Calculated properties

tetragonal KAg3Cu4Al8Te16 (No. 82), (101) slab | r2SCAN meta-GGA (remark: may be polar) | γ_surf: 0.41 J m-2
rhombohedral TbHf2Co9 (No. 166), (01-12) slab | r2SCAN meta-GGA | γ_surf: 2.20 J m-2
orthorhombic Mg3Al2Ge3 (No. 62), (210) slab | r2SCAN meta-GGA | γ_surf: 0.69 J m-2
hexagonal NdP3O9·3H2O (No. 174), (11-22) slab | r2SCAN meta-GGA (remark: perhaps lowered by a distortion) | γ_surf: 0.48 J m-2
YGeTe3 (P21/m), (001) surface | r2SCAN+rVV10 | γ_surf: 0.16 J m-2
triclinic Bi16GeO19(SO3)7 (No. 1), (01-1) slab | r2SCAN meta-GGA | γ_surf: 0.50 J m-2
monoclinic Sc2Se2S (No. 12), (10-1) slab | r2SCAN+rVV10 | γ_surf: 0.63 J m-2
cubic Cu3AsS4 (No. 215), (111) slab | r2SCAN meta-GGA | γ_surf: 0.34 J m-2
K2SnTe3 (Cmce), (111) surface | r2SCAN meta-GGA | γ_surf: 0.26 J m-2
alpha-cuprous aluminum tetrachloride, (101) slab | r2SCAN meta-GGA | γ_surf: 0.10 J m-2
Zr2Mn3Ir (R-3m), (10-11) surface | r2SCAN meta-GGA | γ_surf: 2.04 J m-2
monoclinic Li5YS4 (No. 10), (11-1) slab | r2SCAN meta-GGA | γ_surf: 0.44 J m-2
tetragonal Nb2ReB2 (No. 127), (221) slab | r2SCAN meta-GGA | γ_surf: 3.40 J m-2
monoclinic ordered BeSnAs0.5P1.5 (No. 5), (20-1) slab | r2SCAN meta-GGA (remark: may be polar) | γ_surf: 1.06 J m-2
monoclinic Cs2PbTe3 (No. 12), (31-2) slab | r2SCAN+rVV10 | γ_surf: 0.24 J m-2
rhombohedral Ba3O (No. 148), (10-10) slab | r2SCAN meta-GGA | γ_surf: 0.14 J m-2